ReSbO5 in I-4 / r2SCAN / heat of formation: -1.6 eV per atom
inverse spinel CuFe2O4 in Imma / r2SCAN / heat of formation: -1.4 eV per atom; vs lab value: CuFe2O4 (phase not stated): formation enthalpy -966.5 kJ/mol, or -1.431 eV/atom (298 K)